Calculated properties

compound & space group & case & functional & remark & result \\
\hline
amorphous 5:1:6 indium-gallium-zinc oxide & - & O atom (bonded to 1 In and 2 Zn; 2.74 Å from the defect) at an O vacancy holding one H (charge +1; as H on metal; the missing O was bonded to 4 In; nearest metals In at 1.9 Å, In at 2.3 Å, In at 2.3 Å, In at 2.4 Å and In at 3.8 Å) & LAK on r2SCAN geometries & such values missed their lab check; a learned potential made the glass & ¹⁷O C_Q -5.10 MHz \\
a vacancy of Pt beside a vacancy of Se in free-standing monolayer 1T-PtSe2 & - & - & rev-vdW-DF2 & an unsure charge correction; such values missed their lab check & (+2/+1) CTL above the VBM -0.74 eV; (+2/+1) CTL below the CBM 2.04 eV; ε(+2/+1) − E$_{vac}$ -6.60 eV; (-1/-2) CTL above the VBM 1.96 eV; (-1/-2) CTL below the CBM -0.65 eV; ε(-1/-2) − E$_{vac}$ -3.90 eV \\
amorphous In-Zn oxide (In:Zn = 1:5) & - & O atom (bonded to 4 Zn; 3.04 Å from the defect) at an O vacancy holding two H (charge +2; as one H on metal and a hydroxyl; the missing O was bonded to 1 In and 3 Zn; nearest metals Zn at 1.9 Å, Zn at 2.2 Å, In at 2.3 Å, Zn at 2.8 Å and Zn at 3.1 Å) & r2SCAN & not checked against measurements; a learned potential made the glass; without the cell's charged background, about 0.2 eV higher per unit of positive charge; with the core hole its sign may differ & initial-state O 1s core-level binding energy shift relative to the O average in the defect-free film 0.06 eV; O 1s BE shift (initial state only, same atom, defective minus pristine) 0.32 eV \\
CoAl & Pm-3m & randomly placed Co vacancies, 11.8 per 100 lattice sites, or 24% of the Co sites & PBEsol & - & DOS at E$_F$ 0.42 states/(eV atom) \\
amorphous In2O3 & - & O atom (bonded to 3 In at 2.02 to 2.16 Å), defect-free, quenched sample 1 & HSE06 on r2SCAN geometries & such values missed their lab check; a learned potential made the glass & ¹⁷O C_Q 4.92 MHz \\
amorphous InGaZnO4 & - & O atom (bonded to 3 Ga; to 1 In and 2 Ga without the defect; 3.24 Å from the defect) at interstitial H (charge -1; as a hydroxyl; nearest metals In at 2.6 Å, Zn at 2.6 Å, Ga at 2.7 Å, Ga at 2.8 Å and In at 3.0 Å) & r2SCAN & not checked against measurements; a learned potential made the glass; metals trap two of the electrons, and in HSE06 such forms are almost never as stable as charge +1; includes a lasting rearrangement of the glass; without the cell's charged background, about 0.2 eV higher per unit of positive charge; with the core hole its sign may differ & initial-state O 1s core-level binding energy shift relative to the O average in the defect-free film -0.14 eV; O 1s BE shift (initial state only, same atom, defective minus pristine) 0.01 eV \\
gas-phase dissociative ionization e⁻ + RhH(chd) → Rh(chd)⁺ + H + 2 e⁻ & - & chd: 1,3-cyclohexadiene & PBE0-D3(BJ)//ωB97X-D3(BJ) & not checked against measurements & thermochemical reaction threshold ΔE(0 K) 8.67 eV \\
missing Si atom near the interface of SiO$_2$ with Si(001) (model 3) & - & Si side of interface 2, 4.8 Å in, site bound to 4 Si & HSE06 & one site in one model; the defect moves or rebonds away from this site & net spin moment of the cell at charge -1 1 μB; smallest Si-Si interatomic distance across the vacant site (charge state -1) 2.39 Å; largest local magnetic moment by Hirshfeld analysis, on Si, charge state -1 0.38 μB \\
rutile TiO$_2$ codoped with 1 Er_Ti and 1 Ta_Ti per 8 f.u. & - & lowest-energy config. found, stress = 0, SG Cm & r2SCAN+rVV10 & not checked against measurements & effective coordination number of Er 6; maximum displacement d$_{max}$ of Er from its ideal site 0.01 Å; mean bond distance around Ta 1.980 Å; length of the shortest bond to any tantalum atom 1.943 Å; effective coordination number of Ta 5.9; maximum displacement d$_{max}$ of Ta from its ideal site 0.09 Å \\
lone Pd atom on a substrate-free pristine 1T-HfS$_2$ single layer & - & - & RPBE on r2SCAN+rVV10 geometries & the same calculation in r2SCAN+rVV10 missed its lab check & E$_b$ at the lowest-energy site, relative to the free atom (positive = bound) 2.50 eV \\
near-interfacial V_Si center in a HfO$_2$-on-Si(001) stack & - & in Si, 1.7 Å from interface 1 (upper Si(001) face in contact with HfO$_2$), site coordinated by 4 Si & TASK & one site in one model; shallow levels aren't counted; includes a wider rearrangement of the stack; the carrier is trapped on other atoms nearby & stable defect charge at E$_F$ − E$_V$ = 0, with E$_V$ that of Si 1 e; stable charge q with the Fermi energy at the bottom of the Si conduction band -2 e \\
dissociation of adsorbed 1,3-cyclohexadiene into adsorbed cyclo[CH$_2$CHCHCHCHCH] and adsorbed H on Ru(10$\bar{1}$5) & - & chd: 1,3-cyclohexadiene & harmonic transition-state theory on r2SCAN+rVV10//rev-vdW-DF2 & the same calculation in rev-vdW-DF2 missed its lab check on barriers & base-10 logarithm of the forward reaction rate constant in s⁻¹ at 200 °C 11.4; base-10 logarithm of the forward reaction rate constant in s⁻¹ at 300 °C 11.6; base-10 logarithm of the forward reaction rate constant in s⁻¹ at 400 °C 11.8; log10 k$_b$ (s⁻¹ per site, unit coverages) at 300 °C 6.1; log10 of the reactive sticking coefficient at 300 °C 0.0 \\
amorphous In-Ga-Zn oxide (In:Ga:Zn = 3:1:2) & - & O atom (bonded to 2 In and 1 Zn at 2.01 to 2.14 Å), defect-free, quenched sample 7 & LAK on r2SCAN geometries & such values missed their lab check; a learned potential made the glass; the sign means little, as η is near 1 & ¹⁷O C_Q -2.98 MHz \\
zinc blende SiGe & - & vacant Si site, an ordered alloy, charge -2, spin 1, about C3v symmetry, nucleus: Si with 4 Ge at 2.40 to 2.41 Å, 6.22 Å from the atom with the most spin, mean of 6 alike & r2SCAN on HSE06 geometries & the ground state is unsure; the isotropic part lacks core polarization & isotropic hyperfine interaction with the ²⁹Si nucleus -6.13 MHz; anisotropic part b of the silicon-29 hyperfine interaction (where A∥ = a + 2b) -1.09 MHz \\
the gas-phase reaction GaMe3(PMe3) → GaMe3 + PMe3 & - & - & CCSD(T)//PBE0-D3(BJ) & - & BDE_298 72.6 kJ/mol \\
an isolated pair of neutral Na and P atoms & - & lowest electronic state found, the interaction energy over the bare nuclei's repulsion & scalar-relativistic r2SCAN & not checked against measurements & screening function φ(0.8 Å) 0.0327; screening function φ(0.9 Å) 0.0231; screening function φ(1 Å) 0.0169; screening function φ(1.1 Å) 0.0127; screening function φ(1.2 Å) 0.00976; screening function φ(1.3 Å) 0.00764 \\
Cu & Fm-3m & free-standing 0.21 nm thick (111) film, 1 atomic layer & r2SCAN & not checked against measurements & energy per atom relative to the bulk crystal at 0 K 0.931 eV atom⁻¹; energy relative to bulk, normalised to the nominal surface area (T = 0 K) 1.35 J/m² \\
H-covered (000$\bar{1}$) surface of the 4H polytype of SiC, with bilayer steps & - & reaction CH3(g) + H* → CH4(g) (abstraction by a radical) at a surface Si atom at a step's edge, periodic surface cell, 2.62 nm² & transition-state theory on HSE06-D3(BJ)//r2SCAN+rVV10 & r2SCAN+rVV10 missed its lab check on barriers & log10 of the reaction rate per free site in s⁻¹ from the gas at 1 Torr and 1100 °C 4.1; log10 of the reaction rate per free site in s⁻¹ from the gas at 1 Torr and 1350 °C 4.2; log10 of the reaction rate per free site in s⁻¹ from the gas at 1 Torr and 1600 °C 4.3 \\
hydroxylated monoclinic ZrO2(-111), with 4.5 bridging OH per nm² & - & reaction O-H* + Hf(MeCp)2Me(OMe) → O-Hf(MeCp)2Me* + MeOH (Hf(MeCp)2Me(OMe) = methoxo(methyl)bis(methylcyclopentadienyl)hafnium), 1.33 nm² cell & r2SCAN+rVV10 & this method missed its lab check on barriers; a lower path may exist & E$_{TS}$ relative to the separated reactants -0.98 eV \\
gas-phase dissociative ionization e⁻ + InCl2(OMe) → InCl2⁺ + OCH3 + 2 e⁻ & - & - & B2GP-PLYP-D3(BJ)//ωB97X-D3(BJ) & not checked against measurements & thermochemical reaction threshold ΔE(0 K) 11.01 eV \\
Cl at the Cu(111)/β-Si$_3$N$_4$(0001) coincidence interface & - & most open Cu site, solute density 1/0.50 nm⁻², coincidence cell 9:1, twist 0°, ε(Si$_3$N$_4$) = -0.3%, -0.3% & r2SCAN & not checked against measurements; an idealized interface, with no sites tried inside the Si3N4 & solute segregation energy, referenced to a substitutional site in bulk Cu (negative values favour segregation) -1.53 eV \\
gas-phase dissociative electron attachment e⁻ + tmeda → (CH3)2NCH2CH2N(CH2)CH3 + H⁻ & - & parent molecule: tetramethylethylenediamine & PBE0-D3(BJ)//ωB97X-D3(BJ) & not checked against measurements & thermochemical reaction threshold ΔE(0 K) 3.12 eV \\
MgO/BeO superlattice (rock salt, (110) orientation) & - & 5 and 1 cation planes in turn, stress-free, space group Pm, pseudocubic axes a ≤ b, single domain at 0 K and fixed strain & PBEsol & not checked against measurements; r2SCAN+rVV10 misses the rise in permittivity seen in real (Be,Mg)O films & smallest eigenvalue of the static dielectric tensor 9.18; second-largest eigenvalue of the total (electronic + ionic) dielectric tensor 9.60; largest principal static dielectric constant 10.7 \\
Mo(110) (bare) versus SiOCH, represented by methylated amorphous SiO$_2$ with 2.8 Si–CH$_3$ and 1.4 OH per nm² & - & initial uptake of bis(ethylcyclopentadienyl)ruthenium after the inhibitor 3-hexyne (100 Pa; a full layer wherever it stays), precursor pressure of 10 Pa & transition-state theory on r2SCAN+rVV10 (no better than guessing on published processes) & this method missed its lab check on sticking probabilities; first steps on ideal surfaces, not a film's selectivity; one patch of a glass that a learned potential made; the slab may have a lower form; this approach missed its lab check on selectivity; uptake on Mo(110) is rough; uptake on SiOCH may be too high & log10 of the ratio of the uptake rate on Mo(110) to that on SiOCH at 250 °C 2.9; log10 of the ratio of the uptake rate on Mo(110) to that on SiOCH at 350 °C 1.6 \\
one tantalum atom on free-standing monolayer 1H-WSe$_2$ with a vacancy of one tungsten and three of its selenium neighbours (cut from the upper face) & - & at the transition state for crossing the sheet & r2SCAN+rVV10 & - & E$_{def}$(sheet) 1.13 eV \\
α-quartz silica & - & defect pair of the F interstitial and substitutional As on the Si site, charge +1, spin 1/2, about C1 symmetry, nucleus: F with 1 O at 1.93 Å, part of the defect and with the most spin & HSE06 & in a test radical the isotropic part was over 25% off the all-electron value & principal fluorine-19 hyperfine coupling closest to zero -435 MHz; ¹⁹F hyperfine A-tensor eigenvalue with the second-largest absolute value -443 MHz; ¹⁹F hyperfine A-tensor eigenvalue with the largest absolute value 2565 MHz; A$_{FC}$^core(¹⁹F) -714 MHz \\
aqueous conversion of [TiOCl2(OH)(H2O)2]⁻ (distorted octahedral, singlet) to [TiOCl2(OH)(H2O)]⁻ (square pyramidal, singlet) & - & liquid water as the balancing species & r2SCAN-D4/SMD//B3LYP-D4 with no outer waters & not checked against measurements & ΔG° at 25 °C -3.3 kJ/mol \\
gaseous Ru(MeCp) & - & name: (methylcyclopentadienyl)ruthenium & ωB97M-V//ωB97X-D3(BJ) & a ground state's spin is unsure & ΔE$_{relax}$ (anion, neutral geometry → anion geometry) -0.01 eV \\
a (001) superlattice of rutile TiO2 and SiO2 & - & 5 and 1 cation planes in turn, stress-free, space group C2/m, the ideal rutile cell's axes a ≤ b, single domain at 0 K and fixed strain & LDA & the same calculation in r2SCAN+rVV10 missed its lab check; undoped rutile TiO2 comes out much too soft & k value normal to the layers between fields of ±1 MV/cm 110; electric-field-induced polarisation along the stacking direction at 1 MV/cm 9.62 μC/cm2; W$_{st}$ (1 MV/cm, E ⊥ layers) 4.70 J/cm³ \\
amorphous 2:1:1 indium-gallium-zinc oxide & - & O atom (bonded to 2 Ga and 2 Zn; 2.93 Å from the defect) at interstitial H (charge +1; as a hydroxyl; nearest metals Zn at 2.3 Å, Zn at 2.3 Å, In at 2.6 Å, Ga at 2.8 Å and In at 3.0 Å) & LAK on r2SCAN geometries & such values missed their lab check; a learned potential made the glass & ¹⁷O C_Q -2.23 MHz \\
the gas-phase dissociative electron attachment e⁻ + GaCl2(OH2) → GaCl(OH2) + Cl⁻ & - & - & PBE0-D3(BJ)//ωB97X-D3(BJ) & not checked against measurements & thermochemical reaction threshold ΔE(0 K) -1.14 eV \\
Si,C-codoped wurtzite Al$_{0.75}$Sc$_{0.25}$N with 8.33% of the cation sites occupied by Si and 8.33% of the anion sites by C & - & stress-free, Al$_{32}$Sc$_{12}$Si$_4$C$_4$N$_{44}$ SQS supercell, one configuration & LDA & - & clamped static relative permittivity perpendicular to the c axis 9.86; κ$_{33}$ (static, fixed strain) 13.63 \\